According to r2SCAN, Sc3Mg4Au4 (space group Immm) has a bulk modulus of 82 GPa.
At the r2SCAN level, GaPtIrSc (space group #47) shows an Im ε_inter at ħω = 3 eV of 16 and an Im ε_inter at ħω = 5 eV of 12.
According to r2SCAN, PuP4O12 (space group P-1) has a net magnetic moment μ of 0.24 Bohr magnetons per atom.
According to r2SCAN+rVV10, La3CaSe4 (space group #221) has a 400–700 nm absorption cross section per volume of a sphere in water in the small-particle limit of 21 μm²/μm³ and a 700–1350 nm absorption cross section per volume of a sphere in water in the small-particle limit of 29 μm²/μm³.
According to r2SCAN, ordered NbW1.5Mo0.5 (space group #74) has a lightness (L*) of 80, a colour parameter a* of 3, a b* coordinate in CIELAB colour space of 1 and a chroma in the CIE L*a*b* colour space of 3.
According to r2SCAN+rVV10 shifted to the HSE06 gap, Sn2ZrF8 (space group #12) has a n∞ of 1.69, a high-frequency relative permittivity of 2.84, an optical constant n at 589 nm of 1.72, an optical birefringence (λ → ∞) of 0.062, a birefringence at a wavelength of 589 nm of 0.077 and a V-number of 29.
In experiments on Cs2Se (phase not stated), the density is 4.39 g/cm³ (pycnometric). At the r2SCAN+rVV10 level, Cs2Se (space group Pnma) shows a shear modulus of elasticity of 5.6 GPa, an E of 14.9 GPa, a transverse contraction ratio of 0.33, a ρ_calc of 4.46 g cm⁻³, a hydrostatic bulk modulus of 13.0 GPa and a universal anisotropy index A^U of 1.3.
According to HSE06, C4H6S3 (space group #14) has a calculated minimum direct energy gap of 3.38 eV and a calculated band gap including spin-orbit coupling of 3.33 eV.